According to ωB97M-V/SMD//B3LYP-D4, the Si(OH)F2-OSiH3 + 2 HF reaction (aqueous, Si-O cleavage, SiO2 cluster model) (3 additional explicit water molecules, 1 M preassociated etchant, associative pathway) (remark: this method missed its lab check) has a Gibbs free energy of the fourth intermediate (adduct) relative to the separated reactants at 25 °C of 2.2 kJ mol⁻¹, a Gibbs free energy of the fifth intermediate (adduct) relative to the separated reactants at 25 °C of -18.1 kJ mol⁻¹, a Gibbs energy of the sixth transition state relative to the separated reactants (Si-O breaks and H transfer, 25 °C) of 16.3 kJ/mol and a ΔG(separated reactants → product complex) at 25 °C of -14.7 kJ mol⁻¹.